CH₃CHCH₂(ads) on nitrogen-terminated ε-TaN(101̄1)
functional: r²SCAN+rVV10//rev-vdW-DF2
remark: the same calculation in rev-vdW-DF2 missed its lab check on binding energies
harmonic free energy of adsorption at 10 Pa (200 °C): -1.04 eV
harmonic free energy of adsorption at 10 Pa (300 °C): -0.76 eV
harmonic free energy of adsorption at 10 Pa (400 °C): -0.48 eV

Si(CH₃)₃(OC(CF₃)(CHC(CF₃)(O))) adsorbate on the (0001) surface of ruthenium
functional: optB88-vdW//rev-vdW-DF2
remark: the same calculation in rev-vdW-DF2 missed its lab check on binding energies
harmonic free energy of adsorption at 10 Pa (200 °C): -1.24 eV
harmonic free energy of adsorption at 10 Pa (300 °C): -0.90 eV
harmonic free energy of adsorption at 10 Pa (400 °C): -0.56 eV

Cl adatom on W(110)
functional: r²SCAN+rVV10//rev-vdW-DF2
remark: the same calculation in rev-vdW-DF2 missed its lab check on binding energies
harmonic free energy of adsorption at 10 Pa (200 °C): -3.42 eV
harmonic free energy of adsorption at 10 Pa (300 °C): -3.21 eV
harmonic free energy of adsorption at 10 Pa (400 °C): -3.00 eV

AlF on the Al/Co-terminated (110) surface of CoAl
functional: rev-vdW-DF2
remark: this method missed its lab check on binding energies
harmonic free energy of adsorption at 10 Pa (200 °C): -1.66 eV
harmonic free energy of adsorption at 10 Pa (300 °C): -1.43 eV
harmonic free energy of adsorption at 10 Pa (400 °C): -1.20 eV

MoOI3 adsorbed on Si-terminated hexagonal MoSi2(10-11)
functional: r²SCAN+rVV10//rev-vdW-DF2
remark: the same calculation in rev-vdW-DF2 missed its lab check on binding energies; the surface itself rearranges
harmonic free energy of adsorption at 10 Pa (200 °C): -2.31 eV
harmonic free energy of adsorption at 10 Pa (300 °C): -1.99 eV
harmonic free energy of adsorption at 10 Pa (400 °C): -1.68 eV

N2O adsorbed on Co(0001)
functional: rev-vdW-DF2
remark: this method missed its lab check on binding energies; some starts fell apart, so it may be short-lived
harmonic free energy of adsorption at 10 Pa (200 °C): 0.34 eV
harmonic free energy of adsorption at 10 Pa (300 °C): 0.59 eV
harmonic free energy of adsorption at 10 Pa (400 °C): 0.83 eV

cyclo-C(CHCH₂)CHCHCHCHCH_ads at the Mo(111) surface
functional: r²SCAN+rVV10//rev-vdW-DF2
remark: the same calculation in rev-vdW-DF2 missed its lab check on binding energies
harmonic free energy of adsorption at 10 Pa (200 °C): -2.28 eV
harmonic free energy of adsorption at 10 Pa (300 °C): -1.98 eV
harmonic free energy of adsorption at 10 Pa (400 °C): -1.67 eV

CO(ads) on Rh(211)
functional: rev-vdW-DF2
remark: this method missed its lab check on binding energies
harmonic free energy of adsorption at 10 Pa (200 °C): -1.02 eV
harmonic free energy of adsorption at 10 Pa (300 °C): -0.79 eV
harmonic free energy of adsorption at 10 Pa (400 °C): -0.56 eV

SiI₂(ads) on the mixed Ni–Si termination of NiSi(010) (unit cell edges b < a < c)
functional: rev-vdW-DF2
remark: this method missed its lab check on binding energies
harmonic free energy of adsorption at 10 Pa (200 °C): -1.74 eV
harmonic free energy of adsorption at 10 Pa (300 °C): -1.47 eV
harmonic free energy of adsorption at 10 Pa (400 °C): -1.20 eV

H₂O surface species on a Mo₃Si(110) slab with silicon termination
functional: optB88-vdW//rev-vdW-DF2
remark: the same calculation in rev-vdW-DF2 missed its lab check on binding energies
harmonic free energy of adsorption at 10 Pa (200 °C): 0.52 eV
harmonic free energy of adsorption at 10 Pa (300 °C): 0.74 eV
harmonic free energy of adsorption at 10 Pa (400 °C): 0.96 eV

SiH₄ on the Si/Ti-terminated (0001) surface of Ti₅Si₃
functional: r²SCAN+rVV10//rev-vdW-DF2
remark: the same calculation in rev-vdW-DF2 missed its lab check on binding energies; run without spin, with rev-vdW-DF2's change with spin added; the program warned about an electronic state
harmonic free energy of adsorption at 10 Pa (200 °C): -1.39 eV
harmonic free energy of adsorption at 10 Pa (300 °C): -1.15 eV
harmonic free energy of adsorption at 10 Pa (400 °C): -0.90 eV

PF₃ surface species on a RuAl(100) slab with aluminum termination
functional: RPBE//rev-vdW-DF2
remark: the same calculation in rev-vdW-DF2 missed its lab check on binding energies; an adsorbate has partly split; some starts fell apart, so it may be short-lived
harmonic free energy of adsorption at 10 Pa (200 °C): -0.10 eV
harmonic free energy of adsorption at 10 Pa (300 °C): 0.13 eV
harmonic free energy of adsorption at 10 Pa (400 °C): 0.36 eV

TaI₅ surface species on a TaSi₂(101̄2) slab with silicon termination
functional: RPBE//rev-vdW-DF2
remark: the same calculation in rev-vdW-DF2 missed its lab check on binding energies; some starts fell apart, so it may be short-lived
harmonic free energy of adsorption at 10 Pa (200 °C): 0.65 eV
harmonic free energy of adsorption at 10 Pa (300 °C): 0.94 eV
harmonic free energy of adsorption at 10 Pa (400 °C): 1.23 eV

SiH₃Cl(ads) on Ir(111)
functional: r²SCAN+rVV10//rev-vdW-DF2
remark: the same calculation in rev-vdW-DF2 missed its lab check on binding energies; some starts fell apart, so it may be short-lived
harmonic free energy of adsorption at 10 Pa (200 °C): 0.52 eV
harmonic free energy of adsorption at 10 Pa (300 °C): 0.73 eV
harmonic free energy of adsorption at 10 Pa (400 °C): 0.95 eV

cyclo[C(CH2CH3)CH2CH2CH2CH] adsorbed on Si-terminated NiSi2(111)
functional: r²SCAN+rVV10//rev-vdW-DF2
remark: the same calculation in rev-vdW-DF2 missed its lab check on binding energies
harmonic free energy of adsorption at 10 Pa (200 °C): 0.22 eV
harmonic free energy of adsorption at 10 Pa (300 °C): 0.51 eV
harmonic free energy of adsorption at 10 Pa (400 °C): 0.81 eV

Zn(C2H5)(dmap) adsorbed on Ni(111), dmap: 1-dimethylamino-2-propoxide
functional: optB88-vdW//rev-vdW-DF2
remark: the same calculation in rev-vdW-DF2 missed its lab check on binding energies
harmonic free energy of adsorption at 10 Pa (200 °C): -0.96 eV
harmonic free energy of adsorption at 10 Pa (300 °C): -0.66 eV
harmonic free energy of adsorption at 10 Pa (400 °C): -0.36 eV

RhH(PF₃)₄ adsorbed on RhSi(011) (MnP type, b < a < c setting) with Si termination
functional: optB88-vdW//rev-vdW-DF2
remark: the same calculation in rev-vdW-DF2 missed its lab check on binding energies
harmonic free energy of adsorption at 10 Pa (200 °C): 0.49 eV
harmonic free energy of adsorption at 10 Pa (300 °C): 0.77 eV
harmonic free energy of adsorption at 10 Pa (400 °C): 1.04 eV

N₂O(ads) on Pt(111)
functional: rev-vdW-DF2
remark: this method missed its lab check on binding energies
harmonic free energy of adsorption at 10 Pa (200 °C): 0.85 eV
harmonic free energy of adsorption at 10 Pa (300 °C): 1.06 eV
harmonic free energy of adsorption at 10 Pa (400 °C): 1.26 eV

TiBr₄ on the N/Ti-terminated (100) surface of TiN
functional: r²SCAN+rVV10//rev-vdW-DF2
remark: the same calculation in rev-vdW-DF2 missed its lab check on binding energies
harmonic free energy of adsorption at 10 Pa (200 °C): -2.91 eV
harmonic free energy of adsorption at 10 Pa (300 °C): -2.63 eV
harmonic free energy of adsorption at 10 Pa (400 °C): -2.34 eV

AlH₂Cl surface species on an Al₃Ta(110) slab with aluminum termination
functional: optB88-vdW//rev-vdW-DF2
remark: the same calculation in rev-vdW-DF2 missed its lab check on binding energies
harmonic free energy of adsorption at 10 Pa (200 °C): -0.75 eV
harmonic free energy of adsorption at 10 Pa (300 °C): -0.49 eV
harmonic free energy of adsorption at 10 Pa (400 °C): -0.23 eV

SiH4 adsorbed on Si-terminated C54-TiSi2(111)
functional: rev-vdW-DF2
remark: this method missed its lab check on binding energies; a pose with a barely broken bond is lower; some starts fell apart, so it may be short-lived
harmonic free energy of adsorption at 10 Pa (200 °C): 0.71 eV
harmonic free energy of adsorption at 10 Pa (300 °C): 0.89 eV
harmonic free energy of adsorption at 10 Pa (400 °C): 1.06 eV

I2 surface species on a CoSi₂(111) slab with silicon termination
functional: r²SCAN+rVV10//rev-vdW-DF2
remark: the same calculation in rev-vdW-DF2 missed its lab check on binding energies; some starts fell apart, so it may be short-lived
harmonic free energy of adsorption at 10 Pa (200 °C): -0.05 eV
harmonic free energy of adsorption at 10 Pa (300 °C): 0.18 eV
harmonic free energy of adsorption at 10 Pa (400 °C): 0.41 eV

CH₄(ads) on Cu(111)
functional: r²SCAN+rVV10//rev-vdW-DF2
remark: the same calculation in rev-vdW-DF2 missed its lab check on binding energies
harmonic free energy of adsorption at 10 Pa (200 °C): 0.63 eV
harmonic free energy of adsorption at 10 Pa (300 °C): 0.78 eV
harmonic free energy of adsorption at 10 Pa (400 °C): 0.93 eV

H₂/β-Mo₂N(001) (mixed Mo/N termination)
functional: RPBE//rev-vdW-DF2
remark: the same calculation in rev-vdW-DF2 missed its lab check on binding energies
harmonic free energy of adsorption at 10 Pa (200 °C): 0.71 eV
harmonic free energy of adsorption at 10 Pa (300 °C): 0.91 eV
harmonic free energy of adsorption at 10 Pa (400 °C): 1.12 eV

C2H4 adsorbed on Al/Sc-terminated Al3Sc(111)
functional: optB88-vdW//rev-vdW-DF2
remark: the same calculation in rev-vdW-DF2 missed its lab check on binding energies
harmonic free energy of adsorption at 10 Pa (200 °C): 0.25 eV
harmonic free energy of adsorption at 10 Pa (300 °C): 0.50 eV
harmonic free energy of adsorption at 10 Pa (400 °C): 0.75 eV

SiH₄ adsorbed on Si-terminated PtSi(011) (axes b < a < c)
functional: rev-vdW-DF2
remark: this method missed its lab check on binding energies
harmonic free energy of adsorption at 10 Pa (200 °C): 0.71 eV
harmonic free energy of adsorption at 10 Pa (300 °C): 0.89 eV
harmonic free energy of adsorption at 10 Pa (400 °C): 1.07 eV

Ir(CH₂CHCH₂)(CO)₃ adsorbed on Si-terminated IrSi(011) (axes b < a < c)
functional: r²SCAN+rVV10//rev-vdW-DF2
remark: the same calculation in rev-vdW-DF2 missed its lab check on binding energies
harmonic free energy of adsorption at 10 Pa (200 °C): -1.88 eV
harmonic free energy of adsorption at 10 Pa (300 °C): -1.54 eV
harmonic free energy of adsorption at 10 Pa (400 °C): -1.21 eV

AlH2Br adsorbed on Al-terminated Al3Ti(110)
functional: r²SCAN+rVV10//rev-vdW-DF2
remark: the same calculation in rev-vdW-DF2 missed its lab check on binding energies
harmonic free energy of adsorption at 10 Pa (200 °C): -0.88 eV
harmonic free energy of adsorption at 10 Pa (300 °C): -0.61 eV
harmonic free energy of adsorption at 10 Pa (400 °C): -0.35 eV

CH₃Cl on the Al/Rh-terminated (110) surface of RhAl
functional: r²SCAN+rVV10//rev-vdW-DF2
remark: the same calculation in rev-vdW-DF2 missed its lab check on binding energies
harmonic free energy of adsorption at 10 Pa (200 °C): 0.49 eV
harmonic free energy of adsorption at 10 Pa (300 °C): 0.70 eV
harmonic free energy of adsorption at 10 Pa (400 °C): 0.91 eV

CH₃CHCH₂(ads) on Al-terminated CuAl₂(001), θ phase
functional: r²SCAN+rVV10//rev-vdW-DF2
remark: the same calculation in rev-vdW-DF2 missed its lab check on binding energies
harmonic free energy of adsorption at 10 Pa (200 °C): -0.01 eV
harmonic free energy of adsorption at 10 Pa (300 °C): 0.26 eV
harmonic free energy of adsorption at 10 Pa (400 °C): 0.52 eV

SiBr₂Cl₂/HfSi(210) adsorption system (Si-terminated surface, crystal axes chosen so that b < c < a)
functional: rev-vdW-DF2
remark: this method missed its lab check on binding energies
harmonic free energy of adsorption at 10 Pa (200 °C): 0.46 eV
harmonic free energy of adsorption at 10 Pa (300 °C): 0.71 eV
harmonic free energy of adsorption at 10 Pa (400 °C): 0.96 eV

CH3CHNCH3 adsorbed on Ru/Si-terminated CsCl-type RuSi(110)
functional: optB88-vdW//rev-vdW-DF2
remark: the same calculation in rev-vdW-DF2 missed its lab check on binding energies
harmonic free energy of adsorption at 10 Pa (200 °C): 0.16 eV
harmonic free energy of adsorption at 10 Pa (300 °C): 0.40 eV
harmonic free energy of adsorption at 10 Pa (400 °C): 0.65 eV